compound & functional & remark & work function of the separated electrode [eV] & work per unit area to separate the interface without relaxation [J/m2] \\
\hline
Cd$_{3}$Ga deposited on amorphous Al$_{2}$O$_{3}$ & DFT-r2SCAN & a learned potential made the glass & 3.903 & 0.534 \\